HISS run on Li2Cu2TiS4 (space group I-42m) (remark: without LO-TO splitting) finished: top optical phonon = 469 cm-1
PBEsol run on ordered K0.5Na1.5S (space group P-4m2, No. 115) finished: shear modulus (Hill average) = 11.07 GPa, Young's modulus (Hill average) = 29.09 GPa, elastic constant C11 = 43.70 GPa, elastic constant C12 = 19.57 GPa, elastic constant C13 = 15.03 GPa
PBEsol run on Rh2 Ta5 (space group I4/mmm, No. 139) finished: density of states within about 0.2 eV of the Fermi level = 0.964 states/eV per atom, shear modulus (Hill average) = 71.05 GPa, Young's modulus (Hill average) = 192.4 GPa, elastic constant C11 = 288.0 GPa, elastic constant C12 = 181.2 GPa, elastic constant C13 = 188.7 GPa
HSE06 run on In3 Sc1 Se6 (space group R3, No. 146) finished: calculated band gap = 1.3 eV
HSE06 run on Ga1 O1 Sc2 Ti1 (space group P4/mmm, No. 123) finished: elastic constant C13 = 71.31 GPa, elastic constant C33 = 244.5 GPa, elastic constant C44 = 57.28 GPa, largest spin moment on one atom = 0.810 μB, Poisson's ratio (Hill average) = 0.256, longitudinal speed of sound in a polycrystal = 6.499 km/s
r2SCAN run on ordered In0.25Al0.75As0.25Sb0.75 (space group Amm2, No. 38) finished: hole mass (harmonic mean over directions) = 0.170 m_e
r2SCAN run on Ga2 Ir1 (space group Fm-3m, No. 225) finished: energy of formation = -0.4 eV/atom
PBEsol run on Ir3CuAl4 (space group P4/mmm), on the lattice of Co3CuAl4 finished: lowest optical phonon at the zone centre (negative if imaginary) = 93.60 cm⁻¹
WC run on L12 Au3Cu, biaxially strained by +1% in the (110) plane (remark: doubtful: the k-mesh, or the interpolation on it, may be too coarse) finished: density of states within about 0.2 eV of the Fermi level = 0.327 states/eV per atom, mean Fermi velocity = 8.331 10⁵ m/s
PBEsol run on As1 N2 P1 Ti4 (space group P-6m2, No. 187) finished: shear modulus (Hill average) = 126.2 GPa, Young's modulus (Hill average) = 313.9 GPa, elastic constant C11 = 322.1 GPa, elastic constant C12 = 123.5 GPa, elastic constant C13 = 146.0 GPa, elastic constant C33 = 366.4 GPa
r2SCAN run on Co1 Mn1 Ni1 Pt1 (space group Pmmm, No. 47) finished: energy of formation = -0.3 eV/atom
B3LYP run on Au1 Cs1 K1 P1 (space group P2_1/m, No. 11), at 1 GPa finished: calculated smallest direct gap = 1.817 eV
SevenNet-l3i5 (machine-learned potential) run on LaNaOSe (space group P4/nmm) finished: elastic constant C44 = 22.63 GPa, Poisson's ratio (Hill average) = 0.290, longitudinal speed of sound in a polycrystal = 4.416 km/s, transverse speed of sound in a polycrystal = 2.403 km/s, elastic Debye temperature = 287.4 K
HSE06 run on Ge4 Pb1 Sn1 (space group Imm2, No. 44), at 3 GPa finished: volume = 26 Å³/atom
r2SCAN run on Ti2NiPtGe2 (space group P-4m2) finished: volume = 16 Å³/atom
r2SCAN run on Fe1 Si2 (space group I4/mcm, No. 140) (remark: not the ground state) finished: net moment = 0.4 μB/atom